First-principles data

According to r2SCAN on HSE06 geometries, the Ca_Ga defect in hexagonal gallium nitride (charge +1, spin 1, about Cs symmetry, nucleus: Ga with 4 N at 1.93 to 1.95 Å, 4.68 Å from the atom with the most spin, mean of 2 alike) (remark: the sign means little, as η is near 1) has a ⁶⁹Ga quadrupolar coupling constant CQ of 4.06 MHz. According to DD-PBE0 on HSE06 geometries, an In_Ga-S_O pair in β-gallium oxide (charge +1, spin 1/2, on the O site with 3 Ga at a mean 1.91 Å and the Ga site with 6 O at a mean 2.00 Å, about C1 symmetry, nucleus: Ga with 3 O at 1.81 to 1.83 Å and 1 S at 2.23 Å, 2.23 Å from the atom with the most spin) (remark: this charge is never the stable one) has a ⁶⁹Ga quadrupolar coupling constant CQ of 31.2 MHz and a site spin magnetisation (Voronoi-cell integration) of 0.001 electrons.